Simulation summary

- aqueous [Au(C2H4NO2)2]⁺, square planar, singlet, ligand bound by 2 amine N and 2 carboxyl O; ligand, in any protonation state: glycinate: B3LYP-D4/C-PCM with no outer waters r(N–H) for the most positive H 1.027 Å, zero point energy E<sub>ZP</sub> 375.8 kJ/mol, CN_Au 4